| crystal | symmetry | system | theory | remark | result |
|---|---|---|---|---|---|
| clean Si(111)-2×2 with adatoms | - | gain peak (mostly the antisymmetric C-H stretch of CH3 bonded to Si) in the infrared difference spectrum (after less before, reacting groups only, field normal to the surface, 20 cm-1 line width) of the step SiH3CH3(g) → SiH2CH3* + H* (at an adatom and the nearest rest atom (bare Si and bare Si)), 1.5 nm² cell | r2SCAN+rVV10 | not checked against measurements; this method's intensities are noisy on Si and Ge, and weak ones by twofold or more; the product may have lower forms | height-matched single-line IR intensity gained per simulation cell 1.7 km/mol |
| 4H-silicon carbide | - | In_{Si}, on the hexagonal site of Si, net spin 1 μB at charge 0 and 0 μB at charge -1 | DD-r2SCAN | such barriers missed their lab check, and real ones can be far lower | Marcus-theory energy barrier to hole capture, initial charge -1 0.05 eV |
| SnO2 (P42/mnm) with a substitutional fluorine concentration of 1.1×10²¹ cm⁻³ (2.08% of the oxygen positions) | - | periodic array of neutral dopants, at the undoped r2SCAN lattice, no spin-orbit coupling | DFT-r2SCAN | the same calculation in HSE06 missed its lab check | EF − EV 3.004 eV; absorption-edge blueshift 1.410 eV; optical effective mass of electrons m*_opt 0.411 mₑ; unscreened free-carrier plasma energy 1.96 eV |
| amorphous SiO2 with 4.1 F per nm² | - | etch step (*O)2SiF2 + CF4(g) → (*O)SiF3 + *OCF3 (CF4 breaking the Si-O back bond), at the Si that starts bonded to F at 1.56, F at 1.58, O at 1.60 and O at 1.61 Å, whose 1.61 Å bond breaks, 1.45 nm² cell | HSE06-D3(BJ)//r2SCAN+rVV10 | r2SCAN+rVV10 missed its lab check on barriers; one patch of a glass that a learned potential made; one site of one small amorphous model; the surface is metastable, as it has a lower form | E(TS) − E(adsorbed reactants) 3.46 eV; transition state energy ETS referenced to the free reactants 3.24 eV; activation energy of the reverse reaction 3.02 eV; overall reaction barrier, taken as the greatest climb from any state to one after it 3.46 eV |
| AlSb | F-43m | interstitial W, in the growth that favours it most, with chemical potentials relative to the elements of 0 eV for W | r2SCAN+rVV10 with HSE06 band edges | a lower state may be missing; not checked against measurements | formation energy in the +2 charge state with the Fermi level at the valence band maximum 3.20 eV; formation energy in the +1 charge state with the Fermi level at the valence band maximum 3.41 eV; formation energy in the 0 charge state with the Fermi level at the valence band maximum 4.05 eV; formation energy in the -1 charge state with the Fermi level at the valence band maximum 5.79 eV; formation energy in the -2 charge state with the Fermi level at the valence band maximum 7.88 eV; defect formation energy E^f for a mid-gap Fermi level 4.05 eV |
| reaction HCHO* → HCO* + H* on Ru/Si-terminated CsCl-type RuSi(110) | - | - | optB88-vdW//rev-vdW-DF2 | not checked against measurements | reaction energy for separately adsorbed reactants and products 0.25 eV |
| SiH3Cl on hydroxylated anatase TiO2(001) with 4.7 terminal OH per nm² | - | coverage 0.78 per nm², intact | r2SCAN+rVV10 | partly dissociated, with a bond stretched by over 18%; the real surface's reconstruction is left out | minimum Cl-Ti distance between adsorbate Cl and surface Ti 2.42 Å; minimum H-Ti distance between adsorbate H and surface Ti 2.09 Å; minimum Si-O distance between adsorbate Si and surface O 1.67 Å; largest adsorption-induced change in Si-Cl bond length 0.495 Å; largest adsorption-induced change in Si-H bond length 0.079 Å |
| rutile germanium dioxide | No. 136 | As_{i} | r2SCAN with HSE06 band edges | a lower state may be missing; an unsure finite-size correction; the host's gap may be too narrow | (3+/1+) level relative to the valence band maximum 2.99 eV; (3+/1+) level's depth below the conduction band minimum 0.77 eV |
| gas-phase dissociative ionization e⁻ + CuCl(CNMe) → CuCl + CNMe⁺ + 2 e⁻ | - | CNMe: methyl isocyanide | PBE0-D3(BJ)//ωB97X-D3(BJ) | not checked against measurements | thermochemical onset at 0 K 13.50 eV |
| amorphous SiBCN containing 8 atomic percent hydrogen (modeled as Si28B24N54C8H10) | - | one NH3 molecule, at one cell's bottleneck, in a ring of 4 Si, 5 B and 9 N atoms, centred 1.65 Å from the nearest atom of the undisturbed glass, closest contact N to H 1.84 Å, at the transition state | r2SCAN+rVV10 | the glass is a bond-switching model; for the intact gas, which may also react with the glass; a lower path may be missing | harmonic wavenumber ν̃ of the 7th highest guest mode in a rigid glass matrix 490 cm^-1; harmonic wavenumber ν̃ of the 8th highest guest mode in a rigid glass matrix 410 cm^-1; harmonic wavenumber ν̃ of the 9th highest guest mode in a rigid glass matrix 320 cm^-1; harmonic wavenumber ν̃ of the 10th highest guest mode in a rigid glass matrix 250 cm^-1; harmonic wavenumber ν̃ of the 11th highest guest mode in a rigid glass matrix 180 cm^-1 |
| gas-phase dissociation SnMe3(OH) → SnMe3 + OH | - | - | CCSD(T)//ωB97X-D3(BJ) | not checked against measurements | bond dissociation energy D_0 4.16 eV |
| cobalt disilicide (CoSi2) | No. 225 | Au_{Si}, rich limits set by the pure elements or spontaneous vacancies, ignoring other compounds | DFT-r2SCAN | not checked against measurements | solution energy of Au under Co-rich conditions, relative to bulk Au 1.71 eV; solution energy of Au under Si-rich conditions, relative to bulk Au 2.33 eV |